DFT results

compound; symmetry; case; theory; result
aluminium nitride; P63mc; periodically ordered alloy containing 1 Si_N per 8 N lattice sites, wurtzite phase, neutral Al8N7Si cell with P3m1 symmetry, sheared on the (10-10) plane in the [-12-10] direction, all other stresses relaxed to zero; RPBE; "τ_true at shear strain γ = 1.4% 0.44 GPa; τ_true at shear strain γ = 3.5% 1.31 GPa; τ_true at shear strain γ = 7% 3.24 GPa; τ_true at shear strain γ = 10.5% 5.37 GPa; τ_true at shear strain γ = 14% 7.50 GPa; τ_true at shear strain γ = 17.5% 9.23 GPa"
Ar–Sc pair (neutral atoms, isolated); -; lowest electronic state identified; scalar-relativistic r2SCAN; "highest occupied molecular orbital energy at a separation of 0.5 Å -3.54 eV; highest occupied molecular orbital energy at a separation of 0.6 Å -4.45 eV; highest occupied molecular orbital energy at a separation of 0.7 Å -5.64 eV; highest occupied molecular orbital energy at a separation of 0.8 Å -5.04 eV; highest occupied molecular orbital energy at a separation of 0.9 Å -4.36 eV; highest occupied molecular orbital energy at a separation of 1 Å -3.90 eV"